tetragonal Fe2B in I4/mcm, dilute Y solute on Fe's site; r²SCAN; solution energy at the solubility limit: 4.11 eV; solute-induced volume change: 14.1 Å³ per solute atom; magnetic moment of the solute atom: -0.1 μ_B
red copper oxide in Pn3̄m, cubic, substitutional nitrogen impurity at the oxygen site adjacent to a substitutional magnesium impurity at the copper site; HSE (remark: Mg_Cu–N_O(0) has rearranged away from the named sites); binding energy of the complex (positive means attraction) for EF = Ev + Eg/2: 1.10 eV; binding energy of the complex (positive means attraction) for neutral pair from neutral constituents: 2.05 eV
TiAl₄O₈ in C2/m, monoclinic, oxygen vacancy, site 4i at 0.36 0 0.54; r2SCAN with HSE06 band edges (remark: further charges may be stable); ZPL (h⁺ capture at q = +1): 3.20 eV; relaxation energy for hole capture in charge state +1: 0.85 eV; mean energy of the phonons coupled to hole capture by a centre of charge +1: 87 meV; Huang–Rhys factor S (lower bound, hole capture, q = +1): 9.8; classical barrier for nonradiative hole capture in charge state +1: 1.62 eV; vertical emission energy for radiative hole capture by the +1 state: 2.34 eV
ZnRh₂Ge (110) in Fm3̄m, cubic, ZnRh2Ge-terminated, with ZnRh2Ge beneath; r²SCAN; outward displacement of the outermost Zn atoms relative to the slab centre: 0.29 angstrom; outward displacement of the outermost Ge atoms relative to the slab centre: 0.05 angstrom; outward displacement of the outermost Rh atoms relative to the slab centre: -0.14 angstrom
Co₂K₃F₇ (010) in C2, monoclinic, Co2K3F7-terminated, with Co2K3F7 beneath; r2SCAN+U; occupied surface-state energy relative to the VBM: 0.16 eV; bulk CBM minus lowest unoccupied surface-state energy: 0.17 eV; average surface stress (fxx + fyy)/2 (positive in tension): 0.8 N/m
C₂₀H₄F₁₀O₆ in P2₁/c, monoclinic, carbon vacancy, site 4e at 0.33 0.7 0.42; HSE; (−1/0) CTL above the VBM: 3.77 eV; (−1/0) CTL below the CBM: 0.88 eV
sodium tetrahydroxidozincate (101̄) in P2₁/c, monoclinic, NaO-terminated, with H beneath; r²SCAN; outward displacement of the outermost Na atoms relative to the slab centre: 0.09 angstrom; outward displacement of the outermost O atoms relative to the slab centre: -0.07 angstrom
Mg₃NF₃ in Pm3̄m, cubic, neutral nitrogen vacancy, N-rich; r²SCAN; formation energy before relaxation: 6.91 eV